With optB88-vdW, we obtain for MgZnSSe (P63mc) a calculated maximum bandgap in the neighbourhood of the Fermi energy of 2.148 eV and a calculated energy separation between the highest filled and lowest empty states of 2.148 eV. With HSE06 hybrid DFT, we obtain for a Cd(Au) center (next to 3 In and 6 Lu) in LuAuIn (P31m) (1 of 9 replaced) a density of states within about 0.4 eV of the Fermi energy of 0.220 states/eV per atom. Calculations on CrRh3 (P-6m2) with r2SCAN meta-GGA yield a lattice parameter a of 2.668 Å, a unit-cell edge length c of 8.540 Å, a crystal density of 11.38 g/cm³, an average nearest-neighbour interatomic distance of 2.557 Å and a shortest nearest-neighbor distance of 2.520 Å. With SG4, we obtain for a Hf(Ti) center in B19 TiPd (1 of 16 replaced) a density of states within about 0.4 eV of the Fermi energy of 1.163 states/eV per atom. Calculations on a neutral Si(Br) center in a sheet of Ac2SiBr2 (supercell of 35 atoms) with r2SCAN+D4 (remark: doubtful: the moment doesn't fit the electron count, so bands are partly filled on this k-mesh) yield a net spin magnetisation per cell of 1.5 Bohr magnetons and a largest atomic spin magnetic moment of 0.033 Bohr magnetons. With BEEF-vdW, we obtain for chalcopyrite zinc silicon diarsenide a calculated maximum bandgap in the neighbourhood of the Fermi energy of 1.195 eV and a calculated energy separation between the highest filled and lowest empty states of 1.195 eV. In experiments on it, the band gap is 1.7 eV (chalcopyrite, 300 K, direct). Calculations on a Ge(C) center in Si5C (P-4m2) (1 of 8 replaced) with r2SCAN meta-GGA yield a density of states within about 0.4 eV of the Fermi energy of 0.034 states/eV per atom. Calculations on the (10-10) Pd2AuZn6 surface (P-62m) (film thickness 6.4 Å) with r2SCAN meta-GGA yield a γ_surf of 1.25 J/m^2. Calculations on the (001) VMo4 surface (C2/m) (film thickness 10.7 Å) with r2SCAN meta-GGA yield a calculated bandgap of 0.00 eV. With HSE06 hybrid DFT, we obtain for the (110) Au5Ag2 surface (C2/c) (film thickness 9.3 Å) an E_vac − EF of 4.88 eV. Calculations on the (10-10) surface of Ta2Ni3Zn (P63/mmc) (8.4 Å film) with AM05 yield an E_vac − EF of 4.01 eV. With MS1, we obtain for a Ge(P) center (next to 4 Al) in GaAl5N4P2 (P3m1) (1 of 8 replaced) (remark: doubtful: it includes the strain energy of another functional's geometry) a ΔE_sub of 2.05 eV.